Formula	Space group	Functional	NN Zn–Zn separation [Å]	Nearest-neighbour bond length d(Ca–Zn) [Å]	Nearest-neighbour bond length d(Mg–Zn) [Å]
CaMgZn4	F-43m, #216	r2SCAN	2.66	3.13	3.13